Simulation summary

crystal  case  functional  remark  result
amorphous WO3 with 4.1 × 10¹⁴ OH/cm² (model of W native oxide)  reaction O-H* + SiMe3(NMe2) → O-SiMe3* + HNMe2 (SiMe3(NMe2) = (dimethylamino)trimethylsilane), 1.46 nm² cell  HSE06-D3(BJ)//r2SCAN+rVV10  not checked against measurements; one patch of a glass that a learned potential made  ΔE_rxn (separated reactants → adsorbed products) -0.89 eV; overall energy change of reaction from isolated reactants to isolated products -0.87 eV; reaction energy for desorption of the gaseous product 0.02 eV
surface step MoHOCl2* + H* → MoOCl2* + H2* on the (110) face of molybdenum  -  rev-vdW-DF2  this method puts whole depositions too far uphill; a pose with a barely broken bond is lower  ΔrE for separately adsorbed species 0.88 eV
the reaction Al(CH3)F* → AlF* + CH3* on Al-terminated RuAl(100)  -  optB88-vdW//rev-vdW-DF2  this method puts whole depositions too far uphill  ΔrE for separately adsorbed species 0.39 eV
dissociation of adsorbed SiClI3 into SiClI2* and I* on Si-terminated C54 TiSi2(111)  -  rev-vdW-DF2  not checked against measurements  ΔrE for separately adsorbed species -1.23 eV
Pt(111) + 3.7 O nm⁻² (terrace)  etch step *PtO + *O → PtO2(g) (the Pt is an adatom, and takes O from the terrace), 1.07 nm² cell  RPBE//r2SCAN+rVV10  not checked against measurements; its electronic state is in doubt; the path was followed in a higher electronic state  reaction energy with the adsorbed products as the final state -0.57 eV; desorption energy of the gaseous reaction product 0.65 eV
the reaction CH3C(C)CHC(C)CH2* → CH3C(C)CHC(C)CH* + H* on Ru(0001)  -  rev-vdW-DF2  not checked against measurements  ΔrE for separately adsorbed species 0.22 eV
otherwise H-covered 4H-SiC(000-1)  reaction SiH3* → SiH2* + H* (decomposition of an adsorbed fragment; the group's H moves to a surface C atom that is two bonds from its site) at two neighbouring top atoms (C-SiH3 and bare C), 0.98 nm² cell  ωB97M-V//r2SCAN+rVV10  not checked against measurements  energy of the products relative to the reactants -0.49 eV
amorphous HfO2 with 6.7 OH per nm²  reaction OH* + pyrrole → NC4H4* + H2O, 1.19 nm² cell  ωB97M-V//r2SCAN+rVV10  not checked against measurements; one patch of a glass that a learned potential made  ΔE_rxn (separated reactants → adsorbed products) -0.48 eV; overall energy change of reaction from isolated reactants to isolated products 0.61 eV; ΔE_rxn (separated reactants → separated products, surface annealed) 0.14 eV; reaction energy for desorption of the gaseous product 1.09 eV
amorphous SiO2 with 4.1 OH per nm²  reaction Si(nBu)(OH)3 → C4H11O3Si* + H* (by O-H scission, opening one of the surface's Si-O bonds; Si(nBu)(OH)3 = butyltrihydroxysilane), 1.45 nm² cell  r2SCAN+rVV10  not checked against measurements; one patch of a glass that a learned potential made; the slab has a lower form  ΔEr for forming the adsorbed products from the non-interacting reactants, with the surface annealed -1.78 eV
amorphous SiOCN with 11% H (modelled as Si40O40N18C10H14)  reaction Si-C + H2O → Si-OH + H-C of one molecule with one Si-C bond, at one 1.88 Å bond picked as typical, with the attacked Si bonded to 2 O, 1 N and 1 C, and the leaving C to 4 Si at angles of 105°, 111° and 122° to the bond  rev-vdW-DF2 on r2SCAN+rVV10 geometries  the same calculation in r2SCAN+rVV10 missed its lab check on reaction energies; the glass is a bond-switching model; other bonds change too  energy of reaction from the separated gas molecule and glass, negative when energetically favored 0.01 eV
cyclo[C(CH2CH3)(SiCl3)CHCHCHCH]* decomposition to adsorbed ethylcyclopentadienyl and SiCl3* over Si-terminated NiSi2(111)  -  optB88-vdW//rev-vdW-DF2  not checked against measurements  ΔrE for separately adsorbed species -0.90 eV
otherwise H-covered Si(001)-(2×1) with SB steps (nonrebonded)  reaction SnCl4(g) → SnCl3* + Cl* (dissociative adsorption) at two neighbouring atoms of a step's edge (bare Si and bare Si), 4.73 nm² cell  HSE06-D3(BJ)//r2SCAN+rVV10  not checked against measurements  ΔE_rxn from the separated reactants to the product, at the most favourable site found -3.33 eV